| compound | case | theory | remark | result |
|---|---|---|---|---|
| a-GaZnO (Ga:Zn = 2:1) | O atom (bonded to 2 Ga and 2 Zn; 2.43 Å from the defect) at an O vacancy with one H 2.5 Å away (charge -1; as H on metal; the missing O was bonded to 2 Ga and 2 Zn; the metals nearest to the vacant site are Zn at 1.6 Å, Ga at 2.1 Å, Ga at 2.2 Å, Zn at 2.4 Å and Ga at 3.6 Å) | HSE06 on r²SCAN geometries | such values missed their lab check; a learned potential made the glass; metals trap two of the electrons | ¹⁷O quadrupole coupling constant (C_Q) 1.76 MHz |
| a-InGaO (In:Ga = 2:1) | O atom (bonded to 3 In at 2.05 to 2.15 Å), pristine, quenched model 6 | r2SCAN | such values missed their lab check; a learned potential made the glass | ¹⁷O quadrupole coupling constant (C_Q) 4.71 MHz; ηQ 0.78 |
| amorphous Ga-Zn oxide (Ga:Zn = 1:1) | O atom (bonded to 1 Ga and 2 Zn; 3.95 Å from the defect) at an O vacancy (charge 0; the missing O was bonded to 3 Ga; nearest metals Ga at 1.6 Å, Ga at 1.7 Å, Ga at 2.4 Å, Zn at 3.0 Å and Zn at 3.4 Å) | r2SCAN | such values missed their lab check; a learned potential made the glass | ¹⁷O quadrupole coupling constant (C_Q) 4.79 MHz; ηQ 0.05 |
| In-Ga-Zn oxide (amorphous, 3:2:1 metal atomic ratio) | O atom (bonded to 2 In and 2 Zn; 3.43 Å from the defect) at an O vacancy (charge +2; the missing O was bonded to 1 In, 2 Ga and 1 Zn; nearest metals Zn at 2.4 Å, Ga at 2.5 Å, In at 2.8 Å, Ga at 2.9 Å and Ga at 3.5 Å) | r2SCAN | such values missed their lab check; a learned potential made the glass; the sign means little, as η is near 1 | ¹⁷O quadrupole coupling constant (C_Q) 2.99 MHz; ηQ 0.90 |